Simulation summary

| Crystal | Space group | Case | Theory | Largest long-lived d-shell local moment in the paramagnetic state [μB] | Maximum short-time (τ = 0) d-shell moment [μB] | Quasiparticle mass enhancement factor m*/m_b |
|---|---|---|---|---|---|---|
| VCrB4 | Pmma | on the lattice of VWB4 | PBEsol+DMFT | 1.355 | 2.295 | 2.869 |